a PtCo2(1 1 0) slab [I4/mmm, #139] (3.7 Å film) was studied in HSE06, where its density of states within about 0.2 eV of the Fermi level equals 0.335 states/eV per atom, its spin polarisation near the Fermi level equals -26.54 % and its largest spin moment on one atom equals 2.278 μB.

Within PBEsol+D3(BJ), the (110) surface of Mg3Zn2In [P4/mmm] (9.2 Å film) (remark: doubtful) is found to have a density of states within about 0.2 eV of the Fermi level of 0.479 states/eV per atom.

Within PBEsol, the (100) surface of TaMo10 [C2/m] (16.8 Å film) is found to have a density of states within about 0.2 eV of the Fermi level of 0.696 states/eV per atom.

Within PBEsol, a Ni3CoRu2(11-20) slab [P3m1, #156] (6.5 Å film) is found to have a density of states within about 0.2 eV of the Fermi level of 1.616 states/eV per atom, a spin polarisation near the Fermi level of -42.60 % and a largest spin moment on one atom of 1.821 μB.

Within r²SCAN+SOC, the (110) surface of Ti3Rh2Pd [P4/mmm] (4.1 Å film) is found to have a density of states within about 0.2 eV of the Fermi level of 1.105 states/eV per atom.

The (100) surface of CdSn4Te5 [I4/m] (4.9 Å film) was studied in r²SCAN, where its density of states within about 0.2 eV of the Fermi level equals 0.299 states/eV per atom.

a MoW(1 0 0) slab [P4/nmm, #129] (11.1 Å film) was studied in r²SCAN (remark: doubtful), where its density of states within about 0.2 eV of the Fermi level equals 0.694 states/eV per atom.

The (001) surface of Y2GaTe [Cmcm] (6.2 Å film) was studied in r²SCAN+SOC, where its density of states within about 0.2 eV of the Fermi level equals 1.056 states/eV per atom.

The (010) surface of CuZn3Ga [Cmcm] (17.2 Å film) was studied in r²SCAN, where its density of states within about 0.2 eV of the Fermi level equals 0.257 states/eV per atom.

Within rev-vdW-DF2, a SnAuPd4(1 0 0) slab [C2/m, #12] (8.4 Å film) is found to have a density of states within about 0.2 eV of the Fermi level of 0.465 states/eV per atom.

A slab model of the (001) surface of Sn4Ir4In2Ca (about 14 Å thick (on the ordered crystal's own axes), with Si for the outermost Sn) was studied in r²SCAN, where its density of states within about 0.2 eV of the Fermi level equals 0.431 states/eV per atom.

CuAuBa2As2 [P-6m2, #187] was studied in r²SCAN+D3(BJ)-ATM+SOC, where its density of states within about 0.2 eV of the Fermi level equals 0.070 states/eV per atom.

a CuYBC(1 0 0) slab [P4/nmm, #129] (3.5 Å film) was studied in HISS (remark: doubtful), where its density of states within about 0.2 eV of the Fermi level equals 0.267 states/eV per atom.

Within MGGAC, RhFe5 [C2/m, #12] is found to have a density of states within about 0.2 eV of the Fermi level of 0.519 states/eV per atom, a spin polarisation near the Fermi level of -56.24 % and a largest spin moment on one atom of 2.953 μB.

a Ni2SrGe2(1 0 1) slab [I4/mmm, #139] (15.3 Å film) was studied in PBEsol, where its density of states within about 0.2 eV of the Fermi level equals 0.560 states/eV per atom.

a ZnMgSr2(1 1 0) slab [Fm-3m, #225] (5.6 Å film) was studied in HSE06 (remark: doubtful), where its density of states within about 0.2 eV of the Fermi level equals 0.585 states/eV per atom.